First-principles data

At the DFT (r2SCAN) level, ScMg5Ag4 (space group P4/mmm) shows an average atomic basin volume of scandium from Bader analysis of 19.5 Å3, an average atomic basin volume of magnesium from Bader analysis of 9.9 Å3 and an average atomic basin volume of silver from Bader analysis of 30.6 Å3. According to DFT (r2SCAN), La3Au4Al4 (space group Immm) has an average atomic basin volume of lanthanum from Bader analysis of 23.0 Å3, an average atomic basin volume of gold from Bader analysis of 33.9 Å3 and an average atomic basin volume of aluminum from Bader analysis of 12.2 Å3. According to DFT (r2SCAN), Y2CrZnAs2O2 (space group P-4m2, No. 115) has an average atomic basin volume of yttrium from Bader analysis of 13.9 Å3, an average atomic basin volume of chromium from Bader analysis of 13.2 Å3, an average atomic basin volume of zinc from Bader analysis of 14.1 Å3, an average atomic basin volume of arsenic from Bader analysis of 28.4 Å3 and an average atomic basin volume of oxygen from Bader analysis of 13.1 Å3. At the DFT (r2SCAN) level, FrOsF6 (space group R-3m) shows an average atomic basin volume of francium from Bader analysis of 40.4 Å3, an average atomic basin volume of osmium from Bader analysis of 10.5 Å3 and an average atomic basin volume of fluorine from Bader analysis of 17.2 Å3. At the DFT (r2SCAN) level, La4AgGa (space group P4/mcc) shows an average atomic basin volume of lanthanum from Bader analysis of 31.3 Å3, an average atomic basin volume of silver from Bader analysis of 27.7 Å3 and an average atomic basin volume of gallium from Bader analysis of 26.7 Å3. According to DFT (r2SCAN), Ca2PdGe3 (space group Fmmm, No. 69) has an average atomic basin volume of calcium from Bader analysis of 14.3 Å3, an average atomic basin volume of palladium from Bader analysis of 26.3 Å3 and an average atomic basin volume of germanium from Bader analysis of 25.7 Å3. According to DFT (r2SCAN), LuTi2Ga4 (space group I4/mmm) has an average atomic basin volume of lutetium from Bader analysis of 15.5 Å3, an average atomic basin volume of titanium from Bader analysis of 12.1 Å3 and an average atomic basin volume of gallium from Bader analysis of 20.3 Å3. At the r2SCAN+U level, Ni2CrSnO6 (space group R3, No. 146) shows an average atomic basin volume of nickel from Bader analysis of 8.3 Å3, an average atomic basin volume of chromium from Bader analysis of 7.6 Å3, an average atomic basin volume of tin from Bader analysis of 9.9 Å3 and an average atomic basin volume of oxygen from Bader analysis of 11.4 Å3. At the DFT (r2SCAN) level, Y2MgIrO6 (space group R3, No. 146) shows an average atomic basin volume of yttrium from Bader analysis of 12.7 Å3, an average atomic basin volume of magnesium from Bader analysis of 4.5 Å3, an average atomic basin volume of iridium from Bader analysis of 12.3 Å3 and an average atomic basin volume of oxygen from Bader analysis of 12.8 Å3. At the DFT (r2SCAN) level, MoCrP (space group Pnma) shows an average atomic basin volume of molybdenum from Bader analysis of 14.1 Å3, an average atomic basin volume of chromium from Bader analysis of 9.7 Å3 and an average atomic basin volume of phosphorus from Bader analysis of 15.1 Å3. According to DFT (r2SCAN), Ag2Cd(CO3)2 (space group R-3, No. 148) has an average atomic basin volume of silver from Bader analysis of 17.8 Å3, an average atomic basin volume of cadmium from Bader analysis of 14.1 Å3, an average atomic basin volume of carbon from Bader analysis of 3.2 Å3 and an average atomic basin volume of oxygen from Bader analysis of 13.0 Å3. According to r2SCAN+U+rVV10, Cs4CuSb2Cl12 (space group C2/m) has an average atomic basin volume of cesium from Bader analysis of 36.7 Å3, an average atomic basin volume of copper from Bader analysis of 11.1 Å3, an average atomic basin volume of antimony from Bader analysis of 17.9 Å3 and an average atomic basin volume of chlorine from Bader analysis of 30.8 Å3. At the DFT (r2SCAN) level, CaZrPd2 (space group P4/mmm) shows an average atomic basin volume of calcium from Bader analysis of 14.5 Å3, an average atomic basin volume of zirconium from Bader analysis of 14.0 Å3 and an average atomic basin volume of palladium from Bader analysis of 27.0 Å3. According to r2SCAN+rVV10, Nb3WSe8 (space group Cm, No. 8) has an average atomic basin volume of niobium from Bader analysis of 13.6 Å3, an average atomic basin volume of tungsten from Bader analysis of 15.1 Å3 and an average atomic basin volume of selenium from Bader analysis of 25.8 Å3. According to r2SCAN+rVV10, C24H28Ni2 (space group P-1, No. 2) has an average atomic basin volume of nickel from Bader analysis of 12.7 Å3, an average atomic basin volume of carbon from Bader analysis of 10.1 Å3 and an average atomic basin volume of hydrogen from Bader analysis of 6.8 Å3. According to DFT (r2SCAN), AgUO2(AsO4) (space group P-1, No. 2) has an average atomic basin volume of silver from Bader analysis of 20.5 Å3, an average atomic basin volume of uranium from Bader analysis of 15.0 Å3, an average atomic basin volume of arsenic from Bader analysis of 7.9 Å3 and an average atomic basin volume of oxygen from Bader analysis of 16.6 Å3. At the DFT (r2SCAN) level, LaPdSnGe (space group Cmcm, No. 63) shows an average atomic basin volume of lanthanum from Bader analysis of 23.7 Å3, an average atomic basin volume of palladium from Bader analysis of 20.6 Å3, an average atomic basin volume of tin from Bader analysis of 31.6 Å3 and an average atomic basin volume of germanium from Bader analysis of 18.1 Å3. According to DFT (r2SCAN), Ti2AuC (space group R-3m, No. 166) has an average atomic basin volume of titanium from Bader analysis of 9.4 Å3, an average atomic basin volume of gold from Bader analysis of 23.7 Å3 and an average atomic basin volume of carbon from Bader analysis of 13.1 Å3. At the r2SCAN+rVV10 level, Ag2HgAuI6 (space group P1) shows an average atomic basin volume of silver from Bader analysis of 23.1 Å3, an average atomic basin volume of mercury from Bader analysis of 26.1 Å3, an average atomic basin volume of gold from Bader analysis of 23.6 Å3 and an average atomic basin volume of iodine from Bader analysis of 42.1 Å3. According to r2SCAN+rVV10, SrMgSbI (space group R-3m, No. 166) has an average atomic basin volume of strontium from Bader analysis of 20.7 Å3, an average atomic basin volume of magnesium from Bader analysis of 7.7 Å3, an average atomic basin volume of antimony from Bader analysis of 57.1 Å3 and an average atomic basin volume of iodine from Bader analysis of 55.9 Å3. According to DFT (r2SCAN), MnRu4Al5 (space group P4/mmm, No. 123) has an average atomic basin volume of manganese from Bader analysis of 15.4 Å3, an average atomic basin volume of ruthenium from Bader analysis of 22.5 Å3 and an average atomic basin volume of aluminum from Bader analysis of 5.9 Å3. At the DFT (r2SCAN) level, TiNbC2 (space group P4/mmm, No. 123) shows an average atomic basin volume of titanium from Bader analysis of 8.0 Å3, an average atomic basin volume of niobium from Bader analysis of 10.5 Å3 and an average atomic basin volume of carbon from Bader analysis of 12.2 Å3. According to r2SCAN+rVV10, C4H10Co2Cs2O12P4 (space group P2_1/c, No. 14) has an average atomic basin volume of cesium from Bader analysis of 35.8 Å3, an average atomic basin volume of cobalt from Bader analysis of 11.6 Å3, an average atomic basin volume of hydrogen from Bader analysis of 4.8 Å3, an average atomic basin volume of carbon from Bader analysis of 10.4 Å3, an average atomic basin volume of phosphorus from Bader analysis of 3.4 Å3 and an average atomic basin volume of oxygen from Bader analysis of 17.2 Å3. According to DFT (r2SCAN), WMo2PtN (space group P4/mmm) has an average atomic basin volume of tungsten from Bader analysis of 13.9 Å3, an average atomic basin volume of molybdenum from Bader analysis of 13.2 Å3, an average atomic basin volume of platinum from Bader analysis of 19.9 Å3 and an average atomic basin volume of nitrogen from Bader analysis of 7.9 Å3. According to DFT (r2SCAN), CaMgAgZn (space group F-43m, No. 216) has an average atomic basin volume of calcium from Bader analysis of 13.7 Å3, an average atomic basin volume of magnesium from Bader analysis of 8.4 Å3, an average atomic basin volume of silver from Bader analysis of 33.0 Å3 and an average atomic basin volume of zinc from Bader analysis of 29.7 Å3. At the r2SCAN+rVV10 level, Mg2In2SeS4 (space group P-3m1) shows an average atomic basin volume of magnesium from Bader analysis of 5.9 Å3, an average atomic basin volume of indium from Bader analysis of 18.6 Å3, an average atomic basin volume of selenium from Bader analysis of 34.1 Å3 and an average atomic basin volume of sulfur from Bader analysis of 30.8 Å3. At the DFT (r2SCAN) level, Ag3MnPd3O8 (space group C2/m) shows an average atomic basin volume of silver from Bader analysis of 21.5 Å3, an average atomic basin volume of manganese from Bader analysis of 6.7 Å3, an average atomic basin volume of palladium from Bader analysis of 12.8 Å3 and an average atomic basin volume of oxygen from Bader analysis of 11.6 Å3. At the DFT (r2SCAN) level, Nb3V2Si3 (space group P63/mcm) shows an average atomic basin volume of niobium from Bader analysis of 15.3 Å3, an average atomic basin volume of vanadium from Bader analysis of 10.3 Å3 and an average atomic basin volume of silicon from Bader analysis of 17.0 Å3. According to DFT (r2SCAN), ZrRhPtCu (space group Pmmm, No. 47) has an average atomic basin volume of zirconium from Bader analysis of 11.8 Å3, an average atomic basin volume of rhodium from Bader analysis of 17.1 Å3, an average atomic basin volume of platinum from Bader analysis of 19.7 Å3 and an average atomic basin volume of copper from Bader analysis of 12.0 Å3. According to DFT (r2SCAN), La3Al2Ge3 (space group Cmcm, No. 63) has an average atomic basin volume of lanthanum from Bader analysis of 24.6 Å3, an average atomic basin volume of aluminum from Bader analysis of 13.6 Å3 and an average atomic basin volume of germanium from Bader analysis of 30.4 Å3. At the DFT (r2SCAN) level, HfGa3Al2 (space group Cmmm, No. 65) shows an average atomic basin volume of hafnium from Bader analysis of 15.5 Å3, an average atomic basin volume of gallium from Bader analysis of 19.2 Å3 and an average atomic basin volume of aluminum from Bader analysis of 13.6 Å3. At the DFT (r2SCAN) level, Mg3ZrPd12 (space group P4/mmm, No. 123) shows an average atomic basin volume of magnesium from Bader analysis of 5.4 Å3, an average atomic basin volume of zirconium from Bader analysis of 12.2 Å3 and an average atomic basin volume of palladium from Bader analysis of 18.2 Å3.